Within r2SCAN, the Σ3 (112)[1-10] symmetric tilt grain boundary in rock-salt TiC is found to have a minimum C–C separation of 1.44 Å, a smallest distance between an carbon atom and any titanium atom of 2.01 Å and a minimum Ti–Ti separation of 2.85 Å. the Σ11 (113)[1-10] symmetric tilt grain boundary in rock-salt TaC was studied in r2SCAN, where its minimum C–C separation equals 1.46 Å, its smallest distance between an carbon atom and any tantalum atom equals 2.12 Å and its minimum Ta–Ta separation equals 3.04 Å. the (40-43) twin boundary in WC-type WC was studied in r2SCAN, where its minimum C–C separation equals 1.48 Å, its smallest distance between an carbon atom and any tungsten atom equals 2.10 Å and its minimum W–W separation equals 2.62 Å.